r2SCAN+rVV10 predicts that trititanium pentoxide (Ti3O5) in C2/m has an elongation of the equilibrium crystal habit of 1.05, an equilibrium crystal shape (ECS) flatness of 1.121, a largest {hkl} Wulff area fraction of 34 %, a mean specific surface energy of the Wulff polyhedron of 1.21 J/m², an energy of formation for a particle 5 nanometres in size of -3.171 eV per atom and a Wulff shape sphericity Ψ of 0.89.

r²SCAN predicts that Gd3ScO in Pm-3m (remark: with most of the surface rearranged) has an elongation of the equilibrium crystal habit of 1, an equilibrium crystal shape (ECS) flatness of 1, a largest {hkl} Wulff area fraction of 46 %, a mean specific surface energy of the Wulff polyhedron of 1.028 J/m², an energy of formation for a particle 5 nanometres in size of -0.976 eV per atom and a Wulff shape sphericity Ψ of 0.95.

r²SCAN predicts that Ga2FeMn in P4/mmm has an elongation of the equilibrium crystal habit of 1.09, an equilibrium crystal shape (ECS) flatness of 1, a mean specific surface energy of the Wulff polyhedron of 1.31 J/m², an energy of formation for a particle 5 nanometres in size of -0.036 eV per atom and a Wulff shape sphericity Ψ of 0.90.

r²SCAN gives ordered In0.25Ga0.75N in P-43m an elongation of the equilibrium crystal habit of 1, an equilibrium crystal shape (ECS) flatness of 1, a largest {hkl} Wulff area fraction of 100 %, a mean specific surface energy of the Wulff polyhedron of 1.79 J/m², an energy of formation for a particle 5 nanometres in size of -0.277 eV per atom and a Wulff shape sphericity Ψ of 0.905.